Calculated properties

We ran DFT (PBEsol) on a neutral Ni monovacancy (V_Ni) in Mo-Pt-Ni compound MoPt3Ni3 (No. 176) (28-atom cell, chemical potentials of the pure elements) and found that its energy of formation is 1.5 eV.
We ran BEEF-vdW on Ga-site Si (Si_Ga) in Sc-Ru-Cu-Ga compound Sc4RuCu2Ga (No. 166) (site fraction 1/4) and found that its ΔE_sub is -0.2 eV.
When the (11-20) face of Sr-Cu compound SrCu3 (No. 166) (8.3 Å slab) is calculated with r²SCAN+D3(BJ) (remark: doubtful: it includes the strain energy of another functional's geometry), the surface formation energy is 1.2 J/m2.
We ran PET-OMat-S (machine-learned potential) on GaAlBAs3 (No. 6) and found that its ΔH_f is -0.1 eV per atom.
When the (0001) face of Fe-Co compound Fe6Co (No. 166) (17.0 Å slab) is calculated with MEAM (force field), the surface formation energy is 2.6 J/m2.
We ran HISS on the (110) face of In3As2Sb (No. 36) (4.3 Å slab) (remark: doubtful: it includes the strain energy of another functional's geometry) and found that its surface formation energy is 0.4 J/m2.
We ran DFT (PBEsol) on the (101) surface of Y5CuGa4 (P4/mmm) (10.2 Å film) and found that its vacuum work function is 3.7 eV.
When the (100) surface of Zn6S5Te (C2) (17.4 Å film) is calculated with r2SCAN meta-GGA, the theoretical VBM–CBM gap is 2.3 eV.